First-principles data

Crystal; Space group; Case; Method; Lowest optical phonon frequency at Γ (imaginary shown as negative) [cm^-1]
B2 Lu1 O6 Sc1; R3̄; uniaxial [0001] strain of +0.5%; hybrid DFT (HSE06); 135.2
At2 Ba1 H2 Mg1 O2; Cm; -; DFT (r2SCAN); 32.19